Computed values

1. AsCa3O8P (#160): DFT-PBEsol (remark: doubtful: the cell and its end members may not have kept one structure) excess enthalpy over a mechanical mixture of R-3m Ca3P2O8 and R-3m Ca3As2O8 11.06 meV atom⁻¹